DFT results

monolayer MoS2 with one in 16 top-layer S atoms missing, etch step SF4(g) → F (on 3 Mo) + SF3 (near the surface, with no covalent bond to it) (SF4 breaking its S-F bond), 1.40 nm² supercell by r2SCAN+rVV10 (remark: not checked against measurements; the path was followed in a higher electronic state) -> activation barrier (from the adsorbed state) 0.62 eV, transition-state energy (relative to the separated reactants) 0.29 eV, reverse barrier 1.06 eV, overall barrier (largest rise from any state to a later one) 0.62 eV
(100)-oriented nickel with a clean surface, etch step CH3F(g) → CH3 (on 2 Ni) + F (on 2 Ni) (CH3F breaking its C-F bond), surface unit cell of 0.96 nm² by r2SCAN+rVV10 (remark: not checked against measurements; a lower path may exist) -> activation barrier (from the adsorbed state) 0.88 eV, transition-state energy (relative to the separated reactants) 0.47 eV, reverse barrier 2.37 eV, overall barrier (largest rise from any state to a later one) 0.88 eV
hydroxylated monoclinic HfO2(001) surface bearing 7.6 bridging OH per nm², reaction O-H* + O-AlMe2* → (O)2AlMe* + CH4 (later ligand exchange; following O-H* + AlMe3 → O-AlMe2* + CH4; the grafted Al is bonded to two O and one OH of the surface), 1.06 nm² surface cell by RPBE//r2SCAN+rVV10 (remark: r2SCAN+rVV10 missed its lab check on barriers) -> activation barrier 0.57 eV
α-cristobalite SiO2(101) with 4.9 single silanols per nm², etch step (*O)3Si(CH3) + H2O(g) → (*O)2Si(CH3)(OH) + *OH (H2O breaking the Si-O back bond), 1.63 nm² cell by HSE06-D3(BJ)//r2SCAN+rVV10 with a ωB97M-V cluster correction (remark: r2SCAN+rVV10 missed its lab check on barriers) -> activation barrier (from the adsorbed state) 2.27 eV
amorphous SiO2 (OH/Si = 1/6, modeled as Si36O75H6), reaction Si-O + CH3OH → Si-OCH3 + H-O of one molecule with one Si-O bond, bond with the minimum transition-state energy among those sampled by PBE0-D3(BJ) on r2SCAN+rVV10 geometries (remark: barely checked against measurements; the glass is a bond-switching model; probably about 0.2 eV too low, to judge by coupled cluster on molecules) -> activation barrier (from the molecule's lowest state beside the bond) 0.74 eV
adsorbate-free zinc-blende ZnS(110) surface, etch step *ZnF + HF(g) → *ZnF-F + H (on 1 S) (HF splitting its H-F bond; once the site has reacted with 1 HF), surface unit cell of 1.22 nm² by HSE06-D3(BJ)//r2SCAN+rVV10 (remark: not checked against measurements; a barrierless path may exist; a higher saddle may lie on the way; the saddle covers only a later part of the step) -> activation barrier (from the adsorbed state) 1.18 eV, transition-state energy (relative to the separated reactants) 0.00 eV, overall barrier (largest rise from any state to a later one) 1.18 eV
hydroxylated (0001) slab of hexagonal La2O3 bearing 10.0 OH per square nanometer of surface, reaction O-H* + Ta(NMe2)5 → O-Ta(NMe2)4* + HNMe2 (first ligand exchange), surface cell area 1.20 nm² by RPBE//r2SCAN+rVV10 (remark: r2SCAN+rVV10 missed its lab check on barriers) -> activation barrier (from the adsorbed state) 0.26 eV, transition-state energy (relative to the separated reactants) 1.77 eV, reverse barrier (from the adsorbed products) 0.80 eV, overall barrier (largest rise from any state to a later one, desorption included) 1.77 eV
hydroxylated bixbyite In2O3(111), with 3.4 bridging OH per nm², reaction O-H* + Ta(NMe2)5 → O-Ta(NMe2)4* + HNMe2 (first ligand exchange), 1.78 nm² cell by rev-vdW-DF2//r2SCAN+rVV10 (remark: r2SCAN+rVV10 missed its lab check on barriers; a barrierless path may exist) -> activation barrier (from the adsorbed state) 0.21 eV, transition-state energy (relative to the separated reactants) -0.93 eV
H-terminated Si(110) (one H per surface Si atom), etch step Cl2(g) → Cl (on a further Si) + Cl (on the site's own Si and its neighbour Si), with the surface's Si-Si and Si-Si parted (the first reaction of Cl2 near the Si-Si back bond of (*Si)(*SiH)2SiCl), 1.25 nm² supercell by r2SCAN+rVV10 (remark: this method missed its lab check on barriers; a lower path may exist; another bond may react more easily) -> activation barrier (from the adsorbed state) 0.66 eV, transition-state energy (relative to the separated reactants) 0.46 eV, reverse barrier 1.04 eV, overall barrier (largest rise from any state to a later one) 0.66 eV
otherwise clean InAs(001)-β2(2×4), reaction H2(g) + Cl* → H* + HCl(g) (exchange with a surface group; the molecule's H atom bonds to the surface group's Cl atom, and the rest of the molecule stays on the surface) at a surface In atom at the trench's edge, a neighbouring As bears H, 2.96 nm² cell by rev-vdW-DF2//r2SCAN+rVV10 (remark: not checked against measurements) -> activation barrier (from the adsorbed state) 1.03 eV, transition-state energy (relative to the separated reactants) 0.97 eV, reverse barrier (from the adsorbed products) 0.03 eV, overall barrier (largest rise from any state to a later one, desorption included) 1.28 eV
otherwise hydrogen-covered germanium (110) surface, reaction SiH2CH3* + H* → SiH2* + CH4(g) (elimination from an adsorbed fragment; the group's CH3 leaves with the other site's H) at two bonded surface atoms (Ge-SiH2CH3 and Ge-H), surface cell area 1.36 nm² by rev-vdW-DF2//r2SCAN+rVV10 (remark: not checked against measurements) -> activation barrier (from the start of the path) 2.34 eV
β2(2×4) GaAs (001) slab with an otherwise bare surface, reaction AsH2C(CH3)3(g) + Cl* → AsHC(CH3)3* + HCl(g) (exchange with a surface group; the molecule's H atom bonds to the surface group's Cl atom, and the rest of the molecule stays on the surface) at a surface Ga atom at the trench's edge, with an H-terminated As neighbour, 2.55 nm² supercell by HSE06-D3(BJ)//r2SCAN+rVV10 (remark: not checked against measurements; a higher saddle may lie on the way; a lower path may exist; the barrier may be largely the molecule's release from another site) -> activation barrier (from the adsorbed state) 2.38 eV, transition-state energy (relative to the separated reactants) 0.95 eV, reverse barrier (from the adsorbed products) 1.46 eV